gaseous Co(CO)(NO)(py), name: carbonyl(nitrosyl)(pyridine)cobalt / G0W0@ωB97X-D3(BJ)//ωB97X-D3(BJ) (remark: not checked against measurements; spin-contaminated) / binding energy of occupied level 19 (counted from the highest, with levels of like energy grouped): 14.5 eV / binding energy of occupied level 20 (counted from the highest, with levels of like energy grouped): 14.5 eV / binding energy of occupied level 21 (counted from the highest, with levels of like energy grouped): 14.8 eV / binding energy of occupied level 22 (counted from the highest, with levels of like energy grouped): 15.0 eV / binding energy of occupied level 23 (counted from the highest, with levels of like energy grouped): 15.0 eV / binding energy of occupied level 24 (counted from the highest, with levels of like energy grouped): 15.1 eV
reaction Rh(EtCp)(chd)* → Rh(EtCp)* + chd* on Rh(111) precovered with 7.6 O per nm², 1.57 nm² cell, chd: 1,3-cyclohexadiene / optB88-vdW//rev-vdW-DF2 (remark: the same calculation in rev-vdW-DF2 missed its lab check on clean surfaces' barriers; the layer has a lower arrangement that the search missed; counts from the reactant's rearranged layer; the top may be too high, as its layer is in a higher form than the reactant's; the search may have missed a lower arrangement of the layer; any barrier to entering the layer is left out; DFT didn't follow the whole path) / energy of the transition state relative to the gas-phase reactant: -0.78 eV
the gas-phase protolysis ScBr3 + CH3CH(CH3)OH → Sc(CH3CH(CH3)O)Br2 + HBr / collision-limit rate theory on PBE0-D3(BJ)//ωB97X-D3(BJ) (remark: the same calculation in ωB97M-V missed its lab check on rates; no saddle was found, and the real rate may be far lower; the pair may be trapped as a complex) / log10 of an upper bound on the rate constant in cm³ molecule⁻¹ s⁻¹ (100 °C, high-pressure limit): -11.3 / log10 of an upper bound on the rate constant in cm³ molecule⁻¹ s⁻¹ (200 °C, high-pressure limit): -11.1 / log10 of an upper bound on the rate constant in cm³ molecule⁻¹ s⁻¹ (300 °C, high-pressure limit): -10.9 / log10 of an upper bound on the rate constant in cm³ molecule⁻¹ s⁻¹ (400 °C, high-pressure limit): -10.8
gaseous SeO2F, name: fluorodioxoselenium / G0W0@ωB97X-D3(BJ)//ωB97X-D3(BJ) (remark: not checked against measurements) / binding energy of occupied level 13 (counted from the highest, with levels of like energy grouped): 17.5 eV / binding energy of occupied level 14 (counted from the highest, with levels of like energy grouped): 17.8 eV / binding energy of occupied level 15 (counted from the highest, with levels of like energy grouped): 18.3 eV / binding energy of occupied level 16 (counted from the highest, with levels of like energy grouped): 21.9 eV / binding energy of occupied level 17 (counted from the highest, with levels of like energy grouped): 22.6 eV / binding energy of occupied level 18 (counted from the highest, with levels of like energy grouped): 30.7 eV
Mg3CdTe4 (space group P-43m), Zn on Cd's site, an ordered alloy, with the pure elements as reservoirs / rev-vdW-DF2 with HSE06 band edges (remark: not checked against measurements) / formation energy with Fermi level in mid gap: -0.03 eV / most stable charge with Fermi level in mid gap: 0.00 e
(101) surface of α-cristobalite SiO<sub>2</sub> with 4.9 Q³ silanols/nm², gain peak (mostly the rock of CH3 bonded to N) in the infrared difference spectrum (after less before, reacting groups only, field normal to the surface, 20 cm-1 line width) of the step Hf-O-H* + Zr(NMe2)4 → Hf-O-Zr(NMe2)3* + HNMe2 (earlier: HfCl4 binds at O-H and loses Cl as HCl, then H2O replaces the grafted group's Cl with OH, releasing HCl (three times)), 1.6 nm² surface cell / r2SCAN+rVV10 (remark: such values missed their lab check in r2SCAN+rVV10; the product may have lower forms) / harmonic wavenumber: 1275 cm-1
H<sub>3</sub>O⁺-assisted hydrolysis of Si(OSiH<sub>3</sub>)F<sub>2</sub>–OSiH<sub>3</sub> (a cluster mimicking SiO<sub>2</sub>) at the Si–O bond in water, 1 extra explicit H2O, 1 M etchant, associative mechanism / DLPNO-CCSD(T)/CBS//B3LYP-D4 plus ωB97M-V/SMD solvation (remark: this method missed its lab check; in ωB97M-V/SMD it lies below a neighboring minimum, so is no barrier from that side; with so few waters the separated reactants lie too high, so the etchant seems too reactive) / Gibbs energy of the first transition state relative to the separated reactants (Si-O forms, 25 °C): 87.3 kJ/mol
initially clean Ru(0001) with 1.3 Cl atoms added per nm², recoil ejection of RuCl from the surface, kick along the outward normal to the group fragment of 1 Ru and 1 Cl as a whole with ligands that it shared with its neighbours, which has 9 Ru-Ru and 2 Cl-Ru bonds to the surface and whose Ru lies 1.95 Å below the highest atom, 0.76 nm² cell at 0 K, one trajectory after a recoil of 8.844 eV / r2SCAN molecular dynamics / gain in potential energy (at 169.09 fs): 7.65 eV / gain in potential energy (at 245 fs): 7.91 eV